Relaxed structures from a DFT study of an O vacancy near the interface of orthorhombic HfO2(100) on amorphous SiO2

They can include metastable forms and reference structures, such as a clean host or a free molecule. Learned potentials proposed many of the starting structures, and made any amorphous part.

A periodic cell (Hf100O347Si74, charge +2), relaxed in HSE06:
521
Lattice="11.312 11.2991 0 -11.2096 11.2991 0 0 0 25.829" pbc="T T T"
O -1.544 7.934 0.028
O -0.036 21.494 0.045
O 3.226 5.79 0.103
O -0.105 10.21 0.059
O -6.306 7.611 0.195
O -3.983 8.787 0.192
O 7.289 8.913 0.248
O -4.463 12.256 0.223
O 6.769 12.397 0.159
O 2.929 17.302 0.152
O 5.044 7.683 0.267
O -8.785 10.923 0.339
O 2.426 10.901 0.332
O 9.335 13.214 0.286
O -1.999 13.298 0.312
O 0.394 18.052 0.307
O 0.45 6.753 0.358
O 4.923 15.445 0.405
Hf 2.441 13.143 0.936
Hf -2.174 4.116 0.95
Hf 1.128 4.93 1.024
Hf -7.714 9.255 1.031
Hf -8.842 13.1 0.955
Hf -2.133 15.422 0.957
Hf 1.153 16.261 0.958
Hf 3.55 9.343 1.052
Hf 0.011 8.561 1.225
Hf 0.04 19.845 1.196
Hf -4.426 10.513 1.294
Hf 6.797 10.712 1.268
Hf 5.929 14.097 1.345
Hf 4.672 17.16 1.287
Hf -3.046 7.344 1.378
Hf -0.801 11.931 1.434
Hf 10.459 11.892 1.427
Hf -3.013 18.694 1.357
Hf -5.251 13.876 1.497
Hf 4.617 6.137 1.551
O -2.488 10.743 1.759
O 8.741 10.72 1.764
O -7.014 12.926 1.82
O 4.261 12.909 1.778
O -4.598 17.419 1.794
O -0.377 3.726 1.871
O -4.699 6.195 1.871
O 1.886 8.454 1.915
O -0.368 15.024 1.86
O 1.907 19.736 1.878
O 0.906 1.08 2.449
O 2.003 3.351 2.438
O 5.294 10.035 2.395
O -5.991 10.085 2.412
O 0.981 12.406 2.443
O 7.714 14.624 2.419
O 2.049 14.701 2.424
O -3.568 14.602 2.484
O -1.347 19.199 2.542
O -2.41 5.594 2.571
O 3.016 5.594 2.616
O 4.159 7.824 2.633
O -7.106 7.882 2.615
O -1.408 7.927 2.563
O -6.077 15.455 2.599
O -2.348 16.88 2.565
O 3.241 16.874 2.644
O -0.265 10.206 2.673
O 6.489 12.317 2.725
O -0.237 21.476 2.669
O -4.784 12.354 2.759
O -3.825 8.748 2.874
O 0.764 17.446 2.934
O 0.661 6.189 2.979
O 7.462 8.614 2.966
O -8.288 10.703 3.019
O 3.005 10.699 3.004
O 5.329 15.325 3.009
O -1.509 1.628 3.1
O -1.445 12.934 3.116
Hf 0.215 2.825 3.63
Hf -4.241 5.094 3.639
Hf -6.693 11.776 3.636
Hf 4.621 11.826 3.6
Hf 0.309 14.152 3.615
Hf -4.129 16.411 3.629
Hf 2.472 18.609 3.603
Hf 2.34 7.326 3.654
Hf -2.014 9.678 3.708
Hf 9.222 9.655 3.709
Hf 3.351 4.073 3.987
Hf -1.037 6.295 4.04
Hf -5.64 8.561 3.957
Hf 5.651 8.594 3.984
Hf -10.039 10.831 3.986
Hf 1.251 10.865 3.98
Hf 7.954 13.11 4.018
Hf 3.461 15.373 4.009
Hf -0.937 17.589 4.013
Hf -3.263 13.098 4.076
O 5.761 6.482 4.364
O -0.975 4.232 4.527
O -5.458 6.516 4.463
O 1.217 8.786 4.506
O -3.205 11.062 4.522
O 8.045 11.05 4.519
O -7.706 13.308 4.458
O 3.53 13.282 4.455
O -0.92 15.534 4.519
O 1.288 20.051 4.496
O 0.499 1.283 5.025
O -1.753 8.093 5.047
O -6.221 10.315 5.023
O 5.038 10.335 5.016
O 0.552 12.602 5.019
O -3.97 14.87 5.023
O 7.313 14.86 5.046
O -1.688 19.377 5.043
O 2.725 5.807 5.095
O 2.781 17.116 5.102
O 1.657 3.547 5.187
O -2.847 5.81 5.204
O -7.343 8.061 5.221
O 3.921 8.058 5.215
O -0.603 10.36 5.247
O 1.714 14.849 5.204
O -2.8 17.118 5.165
O -0.55 21.639 5.245
O -5.038 12.591 5.333
O 6.201 12.605 5.305
O -4.338 8.795 5.644
O -6.531 15.554 5.599
O 0.167 6.537 5.723
O 6.906 8.787 5.657
O -8.783 11.071 5.688
O 2.457 11.063 5.702
O 9.169 13.322 5.742
O 4.7 15.563 5.705
O 0.209 17.814 5.721
O -2.084 13.341 5.766
Hf 4.537 6.32 6.243
Hf -2.214 4.072 6.29
Hf 0.048 8.619 6.273
Hf -4.443 10.847 6.285
Hf 6.812 10.874 6.277
Hf -8.928 13.102 6.27
Hf 2.339 13.107 6.269
Hf -2.146 15.391 6.287
Hf 4.593 17.631 6.265
Hf 0.114 19.9 6.262
Hf -3.197 7.404 6.595
Hf -7.639 9.644 6.61
Hf 3.623 9.65 6.606
Hf -0.89 11.937 6.621
Hf 10.356 11.931 6.612
Hf -5.394 14.174 6.645
Hf -3.129 18.708 6.589
Hf 1.329 5.123 6.654
Hf 5.868 14.177 6.656
Hf 1.402 16.42 6.653
O -4.879 6.212 7.103
O 1.9 8.531 7.113
O -4.823 17.503 7.056
O 1.954 19.832 7.121
O -0.378 3.965 7.157
O -2.627 10.801 7.162
O 8.628 10.786 7.154
O 4.153 13.041 7.177
O -7.113 13.055 7.175
O -0.326 15.268 7.16
O 0.823 1.136 7.578
O 3.134 5.645 7.641
O -1.413 7.935 7.628
O -5.88 10.207 7.637
O 5.386 10.204 7.632
O 0.881 12.437 7.583
O -1.352 19.231 7.625
O -3.615 14.731 7.679
O 7.644 14.727 7.7
O 3.187 16.949 7.67
O -2.531 5.669 7.814
O -7.008 7.949 7.828
O 4.253 7.943 7.812
O -0.276 10.184 7.801
O -2.474 16.973 7.793
O -0.226 21.478 7.798
O 1.968 3.385 7.895
O -4.73 12.464 7.948
O 6.538 12.455 7.936
O 2.023 14.687 7.905
O 0.757 6.241 8.331
O -3.778 8.545 8.307
O 7.49 8.526 8.301
O -8.204 10.787 8.35
O 0.812 17.545 8.331
O -1.532 1.743 8.404
O 3.062 10.777 8.353
O -1.474 13.045 8.411
O 5.277 15.243 8.41
O -5.993 15.263 8.372
Hf 0.173 2.873 8.929
Hf -4.353 5.196 8.898
Hf 2.491 7.403 8.85
Hf -2.082 9.702 8.869
Hf 9.181 9.701 8.863
Hf -6.495 11.938 8.94
Hf 4.766 11.941 8.941
Hf 0.232 14.174 8.934
Hf -4.298 16.496 8.875
Hf 2.544 18.7 8.865
Hf -10.05 10.782 9.138
Hf 1.217 10.784 9.144
Hf -1.103 6.394 9.172
Hf -1.043 17.694 9.169
Hf 3.404 4.013 9.329
Hf -5.593 8.67 9.284
Hf 5.669 8.671 9.267
Hf -3.317 13.213 9.329
Hf 7.941 13.216 9.334
Hf 3.457 15.32 9.342
O 5.671 6.576 9.645
O 1.2 8.731 9.63
O 1.251 20.031 9.634
O -5.593 6.579 9.671
O -0.994 4.33 9.808
O -0.938 15.631 9.807
O -3.032 11.217 9.934
O 8.227 11.217 9.926
O -7.702 13.252 9.965
O 3.555 13.251 9.965
O 0.617 1.221 10.087
O 0.668 12.521 10.089
O 2.717 5.809 10.212
O -1.709 8.137 10.21
O -6.131 10.436 10.229
O 5.126 10.431 10.225
O 2.763 17.114 10.235
O -1.651 19.435 10.204
O -0.602 10.34 10.332
O -0.554 21.64 10.329
O -2.889 5.95 10.372
O -3.942 15.001 10.359
O 7.316 15 10.383
O -2.837 17.249 10.353
O -7.397 8.168 10.502
O 3.864 8.161 10.479
O 1.591 3.529 10.585
O -5.059 12.75 10.589
O 6.197 12.748 10.583
O 1.642 14.829 10.602
O -4.292 8.922 10.933
O 6.971 8.922 10.917
O -0.005 6.541 10.991
O -6.573 15.588 11.009
O 4.679 15.593 11.03
O 0.046 17.838 10.995
O -2.161 2.198 11.124
O -9.019 10.813 11.091
O 2.247 10.817 11.087
O -2.113 13.497 11.126
Hf 4.438 6.378 11.398
Hf 0.12 8.633 11.416
Hf 4.483 17.682 11.423
Hf 0.173 19.934 11.415
Hf -2.264 4.258 11.475
Hf -9.056 12.845 11.492
Hf 2.205 12.85 11.497
Hf -2.211 15.556 11.464
Hf -4.56 10.925 11.645
Hf 6.701 10.924 11.636
Hf -1.264 11.708 11.658
Hf 9.997 11.708 11.654
Hf 1.223 5.251 11.824
Hf -3.063 7.535 11.825
Hf 1.268 16.55 11.845
Hf -3.009 18.835 11.808
O -4.909 6.341 12.134
Hf -5.326 14.335 12.078
Hf 5.931 14.34 12.09
O -4.855 17.641 12.113
O 1.82 8.204 12.25
Hf -7.93 9.476 12.293
Hf 3.34 9.469 12.271
O 1.866 19.508 12.265
O -0.451 3.976 12.486
O 8.431 11.041 12.548
O -0.409 15.271 12.502
O 0.276 1.479 12.589
O -2.83 11.045 12.556
O 0.329 12.777 12.588
O 3.009 5.78 12.785
O 3.049 17.087 12.808
O -1.395 8.159 12.858
O -0.3 10.283 12.901
O -7.75 12.281 12.921
O 3.514 12.296 12.921
O -2.458 17.089 12.935
O -1.344 19.459 12.851
O -0.247 21.583 12.895
O -2.507 5.786 12.955
O -6.093 10.35 13.048
O 5.166 10.353 13.037
O -6.664 7.717 13.136
O 4.599 7.72 13.108
O -5.138 12.557 13.092
O 6.125 12.558 13.088
O 1.893 3.265 13.221
O 1.93 14.567 13.25
O -3.759 15.093 13.173
O 7.501 15.091 13.189
Si 0.279 2.868 13.393
Si 0.318 14.157 13.407
Si -5.182 7.204 13.549
Si 6.078 7.206 13.527
O -3.995 8.246 13.518
O 7.264 8.248 13.5
O -6.684 14.698 13.537
O 4.573 14.708 13.553
O 0.81 5.827 13.74
Si -6.433 11.802 13.749
Si 4.829 11.803 13.744
O 0.848 17.132 13.758
Si -0.937 9.251 13.995
Si -0.892 20.555 13.987
Si -3.464 5.136 14.119
O 2.724 9.84 14.131
Si -3.415 16.44 14.098
O -8.543 9.841 14.157
Si 3.158 3.488 14.346
Si 2.289 6.098 14.279
Si 2.327 17.405 14.303
Si 3.205 14.794 14.364
O -4.799 5.986 14.589
O -4.752 17.286 14.568
O 0.34 8.687 14.787
O 0.376 20.002 14.798
O -0.25 2.685 14.854
O -0.237 13.933 14.856
O 2.894 4.863 15.134
O 2.574 7.413 15.137
Si 1.91 8.893 15.135
O -2.052 9.596 15.111
O 9.191 9.603 15.089
O 2.937 16.169 15.154
O 2.599 18.719 15.169
Si 1.943 20.204 15.164
O -2.576 4.964 15.449
O -6.464 11.964 15.373
O 4.804 11.962 15.367
O -8.37 13.626 15.429
O 2.903 13.631 15.448
O -2.52 16.278 15.423
O -10.815 11.604 15.968
O 0.443 11.571 15.992
Si -0.216 1.774 16.187
Si -0.194 13.03 16.197
Si -7.133 13.116 16.333
Si 4.147 13.112 16.337
O -1.769 7.335 16.394
O -1.703 18.649 16.386
O -6.188 14.44 16.488
O 5.098 14.432 16.498
Si -2.041 8.922 16.602
O -1.739 12.82 16.621
O 9.547 12.878 16.592
Si -2.005 20.235 16.581
Si -1.87 5.755 16.688
O 1.851 9.486 16.654
Si -1.81 17.065 16.66
O 1.864 20.813 16.681
O -0.473 5.013 17.03
O -0.422 16.303 17
Si 0.622 10.415 17.136
Si 0.634 21.76 17.133
O 0.573 2.641 17.298
O 0.594 13.91 17.297
O -3.751 14.369 17.258
O 7.528 14.367 17.302
O -3.458 9.143 17.407
O 7.781 9.143 17.371
O -0.781 9.608 17.376
O -0.774 20.96 17.366
Si -5.207 14.878 17.695
Si 6.066 14.875 17.715
O -7.566 12.701 17.844
O 3.719 12.68 17.843
Si -2.563 13.473 17.843
Si 8.734 13.474 17.848
O -2.607 16.868 18.03
Si -0.195 3.819 18.101
O -2.658 5.566 18.066
Si -0.165 15.109 18.078
O -5.148 16.452 18.088
O 6.118 16.452 18.108
O 0.998 11.185 18.509
O -10.362 11.286 18.491
O -1.544 3.108 18.685
O 8.123 12.25 18.688
O -3.228 12.307 18.725
O -1.524 14.416 18.661
Si 7.103 8.909 18.848
Si -4.192 8.902 18.86
Si -3.897 17.1 18.927
Si -3.951 5.802 18.962
O -5.687 14.06 19.002
O 5.58 14.052 19.015
O -5.811 9.039 19.126
O 7.284 7.366 19.227
O 5.504 9.11 19.164
O 0.693 4.334 19.321
O -3.965 7.369 19.266
Si 4.279 13.149 19.308
Si -6.984 13.154 19.306
O 0.725 15.625 19.292
O 1.276 6.904 19.702
O 1.32 18.196 19.655
O -3.506 9.943 19.89
O 7.888 9.891 19.863
O -1.201 11.197 19.896
Si 0.352 10.901 19.958
Si -2.771 11.373 19.954
Si 8.508 11.37 19.978
Si 0.409 22.241 19.972
O 10.087 11.32 20.138
O -6.543 11.83 20.093
O 4.733 11.851 20.127
O 0.581 20.658 20.089
O 0.574 9.349 20.243
O 3.316 13.963 20.348
O -3.736 16.346 20.339
Si 1.214 16.728 20.327
O -3.814 5.047 20.376
Si 1.214 5.425 20.354
O -8.19 8.728 20.375
O 3.135 8.698 20.37
O -7.906 13.961 20.389
Si -6.581 8.773 20.548
Si 1.594 19.521 20.547
Si 1.614 8.204 20.61
Si 4.734 8.808 20.576
O 2.71 5.116 20.851
O 2.68 16.401 20.887
O -10.115 11.748 21.116
O 0.973 11.818 21.119
O -6.084 15.63 21.241
O 5.119 15.635 21.191
O -6.099 7.414 21.291
O 5.284 7.466 21.306
O -3.091 12.143 21.319
O 7.956 12.124 21.269
Si 3.601 3.913 21.407
Si 3.602 15.198 21.389
O -6.175 9.9 21.645
Si -4.565 15.915 21.644
O 0.235 16.799 21.622
O 0.3 5.457 21.698
O 5.065 9.933 21.7
Si -6.497 11.468 21.669
Si 4.706 11.495 21.706
Si 6.626 15.9 21.651
O 1.14 19.206 22.076
O 1.264 7.843 22.155
O 7.279 14.549 22.224
O -3.9 14.563 22.205
O 3.264 11.723 22.342
O -7.877 11.721 22.423
O -5.414 12.38 22.446
Si -3.919 12.971 22.386
Si 7.251 12.959 22.411
Si 1.698 11.977 22.532
Si -9.456 11.932 22.557
O 5.742 12.403 22.552
O -4.769 5.758 22.786
Si -5.812 6.996 22.826
Si 5.573 7.034 22.835
O -4.601 17.085 22.772
Si 0.509 17.889 22.79
Si 0.6 6.541 22.867
O 3.359 3.707 23.009
O 3.395 14.962 22.989
O 1.465 2.082 23.216
O 1.411 13.44 23.16
O 4.204 6.663 23.589
O -10.008 10.843 23.639
O 1.182 10.888 23.636
O -0.851 18.027 23.647
O 4.133 17.964 23.609
O -0.768 6.734 23.698
O -5.106 8.202 23.675
O 6.235 8.232 23.728
O -3.167 12.742 23.808
O 8.114 12.704 23.766
O 1.658 17.479 23.836
O 1.734 6.097 23.926
Si 2.562 2.869 24.143
Si 2.55 14.149 24.104
Si 2.876 18.22 24.618
Si 2.992 6.827 24.657
O 3.348 13.04 24.945
O -7.731 13.193 25.04
O 2.719 19.75 25.126
O 2.761 8.329 25.217
Si -5.382 8.633 25.18
Si 5.917 8.718 25.213
Si -10.118 11.031 25.219
Si 1.099 11.072 25.216
Si -1.059 17.706 25.23
Si -1.025 6.407 25.271
Si -3.385 13.207 25.297
Si 7.961 13.233 25.251
O 1.858 3.546 25.516
O 1.918 14.869 25.482
O -0.584 16.065 25.518
O -0.574 4.778 25.552
O -6.033 10.05 25.623
O 5.21 10.125 25.601
O 7.478 14.73 25.62
O 0.593 1.2 25.742
O -4.04 14.654 25.724
O -2.61 5.874 25.787
O 0.601 12.532 25.756
O -2.616 17.163 25.775
O -1.56 19.248 25.822
